Simulation summary

| Formula | System | Theory | Remark | ¹⁷O C_Q [MHz] | Quadrupole asymmetry parameter η |
|---|---|---|---|---|---|
| low-density non-crystalline InGaZnO4 (mass density 5.24 g/cm³) | O atom (bonded to 1 In, 1 Ga and 1 Zn; 2.68 Å from the defect) at interstitial H (charge -1; as a hydroxyl; nearest metals Zn at 2.4 Å, In at 2.7 Å, Zn at 2.8 Å, In at 2.9 Å and In at 2.9 Å) | r2SCAN | such values missed their lab check; a learned potential made the glass; it may ionize in a larger cell; metals trap two of the electrons, and in HSE06 such forms are almost never as stable as charge +1 | 4.88 | 0.09 |